[HSE] Ag2CdGeS4 (Pna21): calculated band gap = 2.01 eV [measured: band gap 2.32 eV (orthorhombic, Pna2_1)]
[r²SCAN] CsPtTe (Pnma): calculated band gap = 0.00 eV